Simulation summary

Q: What does r2SCAN give for strontium iron oxide (SrFe2O4) (Cm, no. 8)?
A: The total magnetic moment per atom is 0.0 μB/atom.